DFT results

[TASK] GeSi5 (Imm2), -1.5% uniaxial strain along [010]: calculated band gap = 0.8 eV
[DFT (PBEsol)] chalcopyrite Ga₀.₅Al₀.₅N, biaxially strained by +0.8% in the (100) plane: calculated band gap = 2.8 eV
[DFT (r2SCAN)] tetragonal LaTi₂Zn (P4/mmm, tetragonal): calculated band gap = 0.0 eV
[DFT (PBEsol)] tetragonal B₂NP (I-42d, tetragonal), biaxially strained by -1.2% in the (001) plane: calculated band gap = 2.2 eV